First-principles data

[HSE06 on r²SCAN geometries] amorphous InGaZnO4 (cooled at 3 K/ps), O atom (bonded to 2 In, 1 Ga and 1 Zn at 1.96 to 2.26 Å), defect-free, quenched sample 5 (remark: such values missed their lab check; a learned potential made the glass; the sign means little, as η is near 1): quadrupole coupling C_Q of ¹⁷O = -2.14 MHz
[LAK on r²SCAN geometries] non-crystalline In-Zn oxide of metal composition In:Zn = 1:1, O atom (bonded to 3 In and 1 Zn at 2.12 to 2.35 Å), quenched structure 3, no defects (remark: such values missed their lab check; a learned potential made the glass): quadrupole coupling C_Q of ¹⁷O = 3.38 MHz
[LAK on r²SCAN geometries] amorphous InGaZnO_x (In/Ga/Zn molar ratio 2/1/1), O atom (bonded to 2 In, 1 Ga and 1 Zn; 3.27 Å from the defect) at an O vacancy holding two H (charge +2; as one H on metal and a hydroxyl; the missing O was bonded to 1 In, 1 Ga and 2 Zn; nearest metals In at 1.8 Å, Zn at 2.0 Å, Zn at 2.2 Å, Ga at 2.4 Å and Zn at 3.6 Å) (remark: such values missed their lab check; a learned potential made the glass): quadrupole coupling C_Q of ¹⁷O = -3.10 MHz
[HSE06 on r²SCAN geometries] amorphous In-Ga-Zn oxide (In:Ga:Zn = 1:3:6), O atom (bonded to 1 In and 2 Zn; 3.24 Å from the defect) at an O vacancy holding one H (charge +1; as H on metal; the missing O was bonded to 1 Ga and 2 Zn; nearest metals Ga at 1.8 Å, Zn at 1.9 Å, Zn at 2.3 Å, Zn at 2.6 Å and Ga at 3.3 Å) (remark: such values missed their lab check; a learned potential made the glass): quadrupole coupling C_Q of ¹⁷O = 4.22 MHz
[r²SCAN] amorphous InGaZnO_x (In/Ga/Zn molar ratio 2/1/2), O atom (bonded to 1 Ga and 3 Zn; 3.37 Å from the defect) at an O vacancy (charge 0; the missing O was bonded to 2 In and 2 Zn; nearest metals Zn at 1.6 Å, Zn at 1.7 Å, In at 1.9 Å, In at 2.6 Å and Ga at 3.4 Å) (remark: such values missed their lab check; a learned potential made the glass): quadrupole coupling C_Q of ¹⁷O = -1.97 MHz, field-gradient asymmetry η = 0.79
[LAK on r²SCAN geometries] amorphous InGaZnO_x (In/Ga/Zn molar ratio 1/1/4), O atom (bonded to 3 In and 1 Zn at 1.94 to 2.16 Å), quenched structure 2, no defects (remark: such values missed their lab check; a learned potential made the glass): quadrupole coupling C_Q of ¹⁷O = 1.67 MHz
[HSE06 on r²SCAN geometries] amorphous InGaZnO_x (In/Ga/Zn molar ratio 1/3/2), O atom (bonded to 2 Ga and 1 Zn at 1.80 to 1.92 Å), quenched structure 2, no defects (remark: such values missed their lab check; a learned potential made the glass): quadrupole coupling C_Q of ¹⁷O = 5.55 MHz
[r²SCAN] amorphous InGaZnO_x (In/Ga/Zn molar ratio 4/1/1), O atom (bonded to 1 In and 3 Zn at 1.93 to 2.16 Å), quenched structure 1, no defects (remark: such values missed their lab check; a learned potential made the glass): quadrupole coupling C_Q of ¹⁷O = 2.84 MHz, field-gradient asymmetry η = 0.46
[HSE06 on r²SCAN geometries] non-crystalline In-Zn oxide of metal composition In:Zn = 1:3, O atom (bonded to 2 In and 2 Zn at 2.08 to 2.12 Å), quenched structure 2, no defects (remark: such values missed their lab check; a learned potential made the glass): quadrupole coupling C_Q of ¹⁷O = 3.58 MHz
[HSE06 on r²SCAN geometries] amorphous In-Ga oxide (In:Ga = 1:5), O atom (bonded to 3 Ga; 3.24 Å from the defect) at an O vacancy (charge +2; the missing O was bonded to 3 Ga; nearest metals Ga at 2.0 Å, Ga at 2.1 Å, Ga at 2.5 Å, In at 3.0 Å and Ga at 3.3 Å) (remark: such values missed their lab check; a learned potential made the glass): quadrupole coupling C_Q of ¹⁷O = 6.38 MHz
[r²SCAN] amorphous In-Ga-Zn oxide (In:Ga:Zn = 5:1:3), O atom (bonded to 2 In and 2 Zn; 3.21 Å from the defect) (the higher in coupling of 2 such) at an O vacancy holding one H (charge +1; as H on metal; the missing O was bonded to 3 In and 1 Zn; nearest metals Zn at 1.8 Å, In at 2.2 Å, In at 2.3 Å, In at 2.5 Å and In at 3.6 Å) (remark: such values missed their lab check; a learned potential made the glass): quadrupole coupling C_Q of ¹⁷O = 3.65 MHz, field-gradient asymmetry η = 0.50
[HSE06 on r²SCAN geometries] amorphous form of Ga2O3, O atom (bonded to 3 Ga; 2.53 Å from the defect) at an O vacancy holding one H (charge -1; as H on metal; the missing O was bonded to 3 Ga; nearest metals Ga at 1.1 Å, Ga at 1.6 Å, Ga at 2.5 Å, Ga at 3.1 Å and Ga at 3.4 Å) (remark: such values missed their lab check; a learned potential made the glass; metals trap two of the electrons, and in HSE06 such forms are almost never as stable as charge +1): quadrupole coupling C_Q of ¹⁷O = 5.67 MHz
[HSE06 on r²SCAN geometries] amorphous In-Ga-Zn oxide (In:Ga:Zn = 1:1:2), O atom (bonded to 1 In and 2 Zn; 2.93 Å from the defect) at interstitial H (charge -1; as H on metal; nearest metals Zn at 1.7 Å, Zn at 1.7 Å, Zn at 2.7 Å, In at 2.9 Å and Zn at 3.0 Å) (remark: such values missed their lab check; a learned potential made the glass; usually not the lowest form at this charge): quadrupole coupling C_Q of ¹⁷O = 6.00 MHz
[LAK on r²SCAN geometries] amorphous InGaZnO_x (In/Ga/Zn molar ratio 3/1/1), O atom (bonded to 4 In at 2.13 to 2.39 Å), quenched structure 4, no defects (remark: such values missed their lab check; a learned potential made the glass): quadrupole coupling C_Q of ¹⁷O = 1.08 MHz
[r²SCAN] non-crystalline In-Ga oxide of metal composition In:Ga = 1:1, O atom (of a hydroxyl; neighbours Ga at 1.89 Å (which has 3 O), In at 2.16 Å (7 O); H at 0.980 Å; 0.98 Å from the defect) at an O vacancy holding two H (charge +2; as one H on metal and a hydroxyl; the missing O was bonded to 1 In and 2 Ga; nearest metals Ga at 1.6 Å, In at 2.1 Å, Ga at 2.7 Å, Ga at 3.0 Å and In at 3.2 Å) (remark: such values missed their lab check; a learned potential made the glass; the sign means little, as η is near 1): quadrupole coupling C_Q of ¹⁷O = 5.45 MHz, field-gradient asymmetry η = 0.91
[r²SCAN] amorphous In-Ga-Zn oxide (In:Ga:Zn = 4:2:3), O atom (of a hydroxyl; neighbours Zn at 1.89 Å (which has 4 O), Zn at 1.93 Å (4 O); H at 0.977 Å; 0.98 Å from the defect) at interstitial H (charge +1; as a hydroxyl; nearest metals Zn at 2.4 Å, Zn at 2.5 Å, Zn at 2.6 Å, In at 2.8 Å and In at 3.6 Å) (remark: such values missed their lab check; a learned potential made the glass; includes a lasting rearrangement of the glass; the sign means little, as η is near 1): quadrupole coupling C_Q of ¹⁷O = -5.72 MHz, field-gradient asymmetry η = 0.99
[r²SCAN] non-crystalline Ga-Zn oxide of metal composition Ga:Zn = 1:5, O atom (bonded to 1 Ga and 3 Zn; 3.06 Å from the defect) at an O vacancy (charge +2; the missing O was bonded to 4 Zn; nearest metals Zn at 2.1 Å, Zn at 2.3 Å, Zn at 2.3 Å, Zn at 2.4 Å and Zn at 2.9 Å) (remark: such values missed their lab check; a learned potential made the glass): quadrupole coupling C_Q of ¹⁷O = 3.78 MHz, field-gradient asymmetry η = 0.44
[LAK on r²SCAN geometries] non-crystalline In-Zn oxide of metal composition In:Zn = 1:5, O atom (bonded to 3 Zn; to 4 Zn without the defect; 1.54 Å from the defect) at interstitial H (charge +1; as a hydroxyl; nearest metals Zn at 2.4 Å, Zn at 2.4 Å, Zn at 2.4 Å, Zn at 2.5 Å and Zn at 2.5 Å) (remark: such values missed their lab check; a learned potential made the glass): quadrupole coupling C_Q of ¹⁷O = -2.36 MHz
[HSE06 on r²SCAN geometries] amorphous InGaZnO_x (In/Ga/Zn molar ratio 3/1/2), O atom (bonded to 1 In, 1 Ga and 1 Zn; 3.19 Å from the defect) at an O vacancy (charge 0; the missing O was bonded to 3 In; nearest metals In at 1.3 Å, In at 1.9 Å, In at 2.6 Å, In at 3.6 Å and Zn at 3.8 Å) (remark: such values missed their lab check; a learned potential made the glass): quadrupole coupling C_Q of ¹⁷O = 4.07 MHz